First-principles data

Calculations on Fe3Ni4Pd [Cmmm] with WC (remark: doubtful: it includes the strain energy of another functional's geometry) yield an energy of mixing ΔE_mix (reference states: Fe3Pd5 and Fe3Ni5, both in space group Cmmm) of 20.14 meV/atom. With optPBE-vdW, we obtain for Fe3Ni2Pd3 [Cmmm] (remark: doubtful: it includes the strain energy of another functional's geometry) an energy of mixing ΔE_mix (reference states: Fe3Pd5 and Fe3Ni5, both in space group Cmmm) of 27.16 meV/atom.